Within r2SCAN meta-GGA, an O atom (bonded to 3 In at 2.06 to 2.16 Å) in amorphous In2O3 (defect-free, quenched sample 5) (remark: such values missed their lab check; a learned potential made the glass) is found to have a quadrupole coupling C_Q of ¹⁷O of 4.72 MHz and a field-gradient asymmetry η of 0.39. An O atom (bonded to 3 In and 1 Ga at 1.99 to 2.25 Å) in amorphous In-Ga oxide (In:Ga = 2:1) (defect-free, quenched sample 4) was studied in r2SCAN meta-GGA (remark: such values missed their lab check; a learned potential made the glass), where its quadrupole coupling C_Q of ¹⁷O equals 2.52 MHz and its field-gradient asymmetry η equals 0.67. An O atom (bonded to 2 In and 2 Ga; 2.81 Å from the defect) at an O vacancy (charge 0; the missing O was bonded to 2 In and 1 Ga; nearest metals Ga at 1.5 Å, In at 1.8 Å, In at 2.3 Å, Ga at 3.4 Å and Ga at 3.4 Å) in amorphous In-Ga-O with In:Ga = 1:2 was studied in r2SCAN meta-GGA (remark: such values missed their lab check; a learned potential made the glass), where its quadrupole coupling C_Q of ¹⁷O equals 5.37 MHz and its field-gradient asymmetry η equals 0.55. An O atom (bonded to 2 In and 1 Ga at 1.93 to 2.12 Å) in amorphous In-Ga-Zn oxide (In:Ga:Zn = 2:3:1) (defect-free, quenched sample 6) was studied in r2SCAN meta-GGA (remark: such values missed their lab check; a learned potential made the glass), where its quadrupole coupling C_Q of ¹⁷O equals 3.24 MHz and its field-gradient asymmetry η equals 0.67. An O atom (bonded to 3 In and 1 Zn; 3.93 Å from the defect) at interstitial H (charge -1; as H on metal; nearest metals In at 1.8 Å, In at 1.9 Å, Zn at 2.9 Å, Zn at 3.0 Å and Zn at 3.2 Å) in amorphous In-Zn-O with In:Zn = 1:1 was studied in LAK on r²SCAN geometries (remark: such values missed their lab check; a learned potential made the glass; usually not the lowest form at this charge), where its quadrupole coupling C_Q of ¹⁷O equals 1.21 MHz. Within r2SCAN meta-GGA, an O atom (bonded to 1 Ga and 2 Zn at 1.84 to 1.91 Å) in amorphous Ga-Zn-O with Ga:Zn = 1:5 (quenched, defect-free, sample ID 4) (remark: such values missed their lab check; a learned potential made the glass) is found to have a quadrupole coupling C_Q of ¹⁷O of 5.32 MHz and a field-gradient asymmetry η of 0.77. Within HSE06 on r²SCAN geometries, an O atom (bonded to 2 Ga and 1 Zn; 3.95 Å from the defect) at interstitial H (charge +1; as a hydroxyl; nearest metals Ga at 2.3 Å, Zn at 2.4 Å, Ga at 2.5 Å, Ga at 2.5 Å and Zn at 2.6 Å) in amorphous Ga-Zn oxide (Ga:Zn = 2:1) (remark: such values missed their lab check; a learned potential made the glass; the sign means little, as η is near 1) is found to have a quadrupole coupling C_Q of ¹⁷O of -5.04 MHz. An O atom (bonded to 2 Ga and 1 Zn; to 3 Ga without the defect; 1.59 Å from the defect) at an O vacancy (charge +2; the missing O was bonded to 1 Ga and 2 Zn; nearest metals Zn at 2.0 Å, Ga at 2.0 Å, Zn at 2.2 Å, Ga at 3.2 Å and Zn at 3.2 Å) in amorphous Ga-Zn-O with Ga:Zn = 1:2 was studied in LAK on r²SCAN geometries (remark: such values missed their lab check; a learned potential made the glass; includes a lasting rearrangement of the glass), where its quadrupole coupling C_Q of ¹⁷O equals 5.55 MHz. Within HSE06 on r²SCAN geometries, an O atom (bonded to 3 Ga; 3.07 Å from the defect) at an O vacancy (charge 0; the missing O was bonded to 1 In, 1 Ga and 1 Zn; nearest metals Zn at 2.1 Å, In at 2.3 Å, Ga at 2.5 Å, Ga at 2.6 Å and Zn at 3.2 Å) in In-Ga-Zn oxide (amorphous, 3:2:1 metal atomic ratio) (remark: such values missed their lab check; a learned potential made the glass) is found to have a quadrupole coupling C_Q of ¹⁷O of 5.91 MHz. An O atom (bonded to 4 In; 3.16 Å from the defect) at an O vacancy (charge 0; the missing O was bonded to 3 In and 1 Ga; nearest metals Ga at 1.6 Å, In at 2.0 Å, In at 2.3 Å, In at 2.7 Å and Ga at 3.4 Å) in amorphous In-Ga-O with In:Ga = 3:1 was studied in r2SCAN meta-GGA (remark: such values missed their lab check; a learned potential made the glass; it may ionize in a larger cell), where its quadrupole coupling C_Q of ¹⁷O equals -2.58 MHz and its field-gradient asymmetry η equals 0.55. An O atom (bonded to 2 Ga and 2 Zn at 1.88 to 2.47 Å) in amorphous Ga-Zn-O with Ga:Zn = 1:1 (quenched, defect-free, sample ID 7) was studied in HSE06 on r²SCAN geometries (remark: such values missed their lab check; a learned potential made the glass), where its quadrupole coupling C_Q of ¹⁷O equals 3.70 MHz. Within HSE06 on r²SCAN geometries, an O atom (bonded to 4 In; 3.38 Å from the defect) at interstitial H (charge +1; as a hydroxyl; nearest metals In at 2.4 Å, In at 2.6 Å, In at 2.7 Å, Ga at 2.8 Å and Ga at 2.8 Å) in In-Ga-Zn oxide (amorphous, 4:1:1 metal atomic ratio) (remark: such values missed their lab check; a learned potential made the glass; includes a lasting rearrangement of the glass) is found to have a quadrupole coupling C_Q of ¹⁷O of -1.45 MHz. Within r2SCAN meta-GGA, an O atom (bonded to 3 Ga; 2.71 Å from the defect) at an O vacancy holding two H (charge +2; as one H on metal and a hydroxyl; the missing O was bonded to 2 Ga and 1 Zn; nearest metals Ga at 1.8 Å, Ga at 2.1 Å, Zn at 2.5 Å, Ga at 2.9 Å and Ga at 3.1 Å) in amorphous Ga-Zn oxide (Ga:Zn = 5:1) (remark: such values missed their lab check; a learned potential made the glass) is found to have a quadrupole coupling C_Q of ¹⁷O of 5.81 MHz and a field-gradient asymmetry η of 0.23. An O atom (bonded to 1 In, 2 Ga and 1 Zn; 2.62 Å from the defect) at an O vacancy holding one H (charge -1; as H on metal; the missing O was bonded to 1 In, 1 Ga and 2 Zn; nearest metals Ga at 1.7 Å, Zn at 1.9 Å, In at 2.1 Å, Zn at 2.2 Å and Zn at 3.4 Å) in amorphous InGaZnO4 quenched at 270 K/ps was studied in LAK on r²SCAN geometries (remark: such values missed their lab check; a learned potential made the glass; metals trap two of the electrons, and in HSE06 such forms are almost never as stable as charge +1), where its quadrupole coupling C_Q of ¹⁷O equals -2.64 MHz. An O atom (bonded to 2 In and 2 Zn; 2.67 Å from the defect) at interstitial H (charge -1; as a hydroxyl; nearest metals Ga at 2.5 Å, Ga at 2.5 Å, Ga at 2.8 Å, In at 2.8 Å and In at 3.0 Å) in In-Ga-Zn oxide (amorphous, 1:2:1 metal atomic ratio) was studied in HSE06 on r²SCAN geometries (remark: such values missed their lab check; a learned potential made the glass; it may ionize in a larger cell; metals trap two of the electrons, and in HSE06 such forms are almost never as stable as charge +1; includes a lasting rearrangement of the glass), where its quadrupole coupling C_Q of ¹⁷O equals 3.22 MHz. An O atom (bonded to 1 In and 2 Ga; 2.73 Å from the defect) at interstitial H (charge -1; as H on metal; nearest metals Zn at 1.8 Å, In at 2.0 Å, Zn at 2.6 Å, Ga at 2.8 Å and Ga at 2.9 Å) in In-Ga-Zn oxide (amorphous, 1:3:2 metal atomic ratio) was studied in LAK on r²SCAN geometries (remark: such values missed their lab check; a learned potential made the glass; usually not the lowest form at this charge), where its quadrupole coupling C_Q of ¹⁷O equals 2.71 MHz. Within HSE06 on r²SCAN geometries, an O atom (bonded to 4 Zn; 2.72 Å from the defect) at interstitial H (charge -1; as H on metal; nearest metals Zn at 1.7 Å, Zn at 1.7 Å, Zn at 2.6 Å, Zn at 2.7 Å and Zn at 2.9 Å) in amorphous In-Zn-O with In:Zn = 1:2 (remark: such values missed their lab check; a learned potential made the glass; usually not the lowest form at this charge; includes a lasting rearrangement of the glass) is found to have a quadrupole coupling C_Q of ¹⁷O of 2.84 MHz. Within r2SCAN meta-GGA, an O atom (bonded to 2 In and 2 Zn; 3.26 Å from the defect) at an O vacancy holding one H (charge -1; as H on metal; the missing O was bonded to 1 In and 2 Zn; nearest metals Zn at 1.9 Å, Zn at 2.0 Å, In at 2.4 Å, In at 2.7 Å and Zn at 2.8 Å) in In-Ga-Zn oxide (amorphous, 5:1:6 metal atomic ratio) (remark: such values missed their lab check; a learned potential made the glass; metals trap two of the electrons, and in HSE06 such forms are almost never as stable as charge +1) is found to have a quadrupole coupling C_Q of ¹⁷O of 1.72 MHz and a field-gradient asymmetry η of 0.69. An O atom (bonded to 3 In; 3.57 Å from the defect) at an O vacancy holding two H (charge +2; as one H on metal and a hydroxyl; the missing O was bonded to 3 In and 1 Zn; nearest metals In at 2.1 Å, In at 2.1 Å, In at 2.6 Å, Zn at 2.9 Å and In at 3.2 Å) in amorphous In-Zn oxide (In:Zn = 2:1) was studied in HSE06 on r²SCAN geometries (remark: such values missed their lab check; a learned potential made the glass), where its quadrupole coupling C_Q of ¹⁷O equals 4.48 MHz. Within LAK on r²SCAN geometries, an O atom (bonded to 3 In; 3.77 Å from the defect) at interstitial H (charge -1; as a hydroxyl; nearest metals In at 2.4 Å, In at 2.7 Å, In at 2.8 Å, Ga at 2.9 Å and In at 3.4 Å) in In-Ga-Zn oxide (amorphous, 10:1:1 metal atomic ratio) (remark: such values missed their lab check; a learned potential made the glass; the structure isn't a minimum in HSE06; it may ionize in a larger cell; metals trap two of the electrons, and in HSE06 such forms are almost never as stable as charge +1; includes a lasting rearrangement of the glass) is found to have a quadrupole coupling C_Q of ¹⁷O of 3.71 MHz. An O atom (bonded to 2 In and 1 Ga; 2.86 Å from the defect) at an O vacancy (charge +2; the missing O was bonded to 3 In and 1 Zn; nearest metals Zn at 2.1 Å, In at 2.3 Å, In at 2.4 Å, In at 2.6 Å and Ga at 3.8 Å) in In-Ga-Zn oxide (amorphous, 3:1:1 metal atomic ratio) was studied in LAK on r²SCAN geometries (remark: such values missed their lab check; a learned potential made the glass), where its quadrupole coupling C_Q of ¹⁷O equals 5.99 MHz. Within r2SCAN meta-GGA, an O atom (bonded to 3 Ga; 2.81 Å from the defect) at interstitial H (charge -1; as a hydroxyl; nearest metals In at 2.4 Å, Ga at 2.6 Å, In at 2.8 Å, Ga at 3.1 Å and Ga at 3.3 Å) in amorphous In-Ga-O with In:Ga = 1:1 (remark: such values missed their lab check; a learned potential made the glass; metals trap two of the electrons, and in HSE06 such forms are almost never as stable as charge +1) is found to have a quadrupole coupling C_Q of ¹⁷O of 3.72 MHz and a field-gradient asymmetry η of 0.75. Within LAK on r²SCAN geometries, an O atom (bonded to 1 In, 1 Ga and 1 Zn; 2.93 Å from the defect) at interstitial H (charge -1; as a hydroxyl; nearest metals Zn at 2.5 Å, Zn at 2.6 Å, In at 2.8 Å, Ga at 3.0 Å and In at 3.2 Å) in In-Ga-Zn oxide (amorphous, 2:1:3 metal atomic ratio) (remark: such values missed their lab check; a learned potential made the glass; it may ionize in a larger cell; metals trap two of the electrons, and in HSE06 such forms are almost never as stable as charge +1; includes a lasting rearrangement of the glass) is found to have a quadrupole coupling C_Q of ¹⁷O of 4.36 MHz. Within HSE06 on r²SCAN geometries, an O atom (bonded to 2 In, 1 Ga and 1 Zn; to 2 In and 1 Zn without the defect; 2.64 Å from the defect) at an O vacancy with one H 2.9 Å away (charge -1; as H on metal; the missing O was bonded to 2 Ga and 1 Zn; the metals nearest to the vacant site are In at 2.1 Å, In at 2.1 Å, Zn at 2.2 Å, Zn at 3.3 Å and Ga at 3.4 Å) in In-Ga-Zn oxide (amorphous, 2:1:2 metal atomic ratio) (remark: such values missed their lab check; a learned potential made the glass; it may ionize in a larger cell; metals trap two of the electrons, and in HSE06 such forms are almost never as stable as charge +1; includes a lasting rearrangement of the glass) is found to have a quadrupole coupling C_Q of ¹⁷O of -2.34 MHz.